compound & space group & system & functional & remark & result \\
\hline
triclinic Ge$_4$SeS$_3$ & P-1, #2 & W substitutional on Ge (W$_{\mathrm{Ge}}$), ordered-alloy cell, site 2i, S coordination number 3, mean interatomic distance to these S atoms 2.44 Å & r2SCAN+rVV10 with HSE06 band edges & such peaks were too low in GaN & peak photon energy emitted if hole capture by the -1 charge state is radiative 0.68 eV \\
orthorhombic silicon carbodiimide nitride & Aea2, #41 & Sn substitutional on C (Sn$_{\mathrm{C}}$) & r2SCAN with HSE06 band edges & such peaks were too low in GaN & luminescence band maximum for radiative capture of an electron by the defect with charge 0 1.55 eV \\